Calculated properties

| Crystal | Space group | Method | Remark | Formation energy [eV per atom] |
|---|---|---|---|---|
| Cd3ZnSe3Te | P3m1 | r²SCAN-L | - | -0.7 |
| Cu3SbTe2S2 | Cmm2 | r²SCAN+D4 | - | -0.2 |
| YAg3P | P4mm | HSE06 | doubtful: it includes the strain energy of another functional's geometry | -0.4 |
| Cu2AlInSeSTe2 | P1 | PBEsol | - | -0.4 |